First-principles data

At the r2SCAN meta-GGA level, V3MoRu (space group C2/m) shows an absorption cross section per unit volume of a small sphere in water from 400 to 700 nm of 8.0 μm²/μm³ and an absorption cross section per unit volume of a small sphere in water from 700 to 1350 nm of 3.3 μm²/μm³.
At the r2SCAN meta-GGA level, Mg5Ag5Ga2 (space group C2/m) shows a formation energy from the elements of -0.1 eV/atom.
At the r2SCAN meta-GGA level, SrMgAg2Ga (space group Imm2) shows an absorption cross section per unit volume of a small sphere in water from 400 to 700 nm of 28 μm²/μm³ and an absorption cross section per unit volume of a small sphere in water from 700 to 1350 nm of 4.4 μm²/μm³.
At the r2SCAN meta-GGA level, Sc3HfZr2N6 (space group C2/m) shows a N 2p orbital occupancy per atom of 4.2 and an occupied N 2p band centre relative to EF of -4.82 eV.